DFT results

At the MACE-MPA-0 (machine-learned potential) level, Ba2CeSnO6 [P4/mmm] shows a bulk modulus of 114 GPa.

At the PBE0@PBE level, a sheet of HfPtS2Se2 (+0.8% biaxial strain in its plane) (remark: doubtful) shows an ionization potential of 6.7 eV.

According to DFT-PBEsol, AlGa2ScN4 [P-42m] has a lowest optical phonon at the zone centre (negative if imaginary) of 181.6 cm⁻¹.

Measurements on AlSb (cubic, F-43m) find a formation enthalpy of -0.26 eV/atom (298 K). At the DFT-PBEsol level, rock salt aluminium antimonide [Fm-3m] shows an energy of formation of 0.0 eV per atom.

According to DFT-PBE, ordered Mg0.5Zn0.5O [Pm] (remark: doubtful: it includes the strain energy of another functional's geometry) has an energy of formation of -1.9 eV per atom.

At the r²SCAN+D3(BJ) level, ScLi [P4/nmm] (P4/nmm order with 17% unlike pairs) shows a volume of 22 Å³ per atom.

At the PBE+D3(BJ) level, gold dioxide [Cmcm] (remark: doubtful) shows a lattice constant a of 3.083 Å, a lattice constant b of 10.60 Å, a lattice constant c of 5.006 Å, a mean distance to the nearest neighbour of 2.019 Å, a shortest distance from Au to its first shell of neighbours of 2.017 Å and a longest distance from Au to its first shell of neighbours of 2.024 Å.

According to DFT-PBE, AlTa4C3 MAX phase (+2.4% biaxial strain in the (0001) plane) has a density of states within about 0.4 eV of the Fermi level of 0.302 states/eV per atom.

In the lab, unstrained ZnO (zinc blende, F-43m) shows a band gap of 3.27 eV. According to DFT-PBEsol, zinc blende ZnO (-3% biaxial strain in the (110) plane) has a computed smallest direct gap of 0.566 eV.

At the PET-MAD-S 1.6+D3(BJ) (machine-learned potential) level, ZrPbN2 [P3m1] shows an energy of formation of -0.7 eV per atom.

According to PET-OMat-S (machine-learned potential), ordered Sn0.25Ge0.75 [P-4m2] (P-4m2 order) has a volume of 27 Å³ per atom.

According to DFT-PBEsol, Ni2Ir3CoSi3 [I-4m2] has a computed band gap of 0.0 eV.